* gas-phase reaction FeCpH(CO)2 → FeH(CO)2 + Cp: a collision-limit estimate on ωB97M(2)//PBE0-D3(BJ) (remark: not checked against measurements; far from the other functionals; a ground state's spin is unsure) maximum possible log10 k∞ at 200 °C, k∞ in s⁻¹ -47.5, maximum possible log10 k∞ at 300 °C, k∞ in s⁻¹ -35.2, maximum possible log10 k∞ at 400 °C, k∞ in s⁻¹ -26.5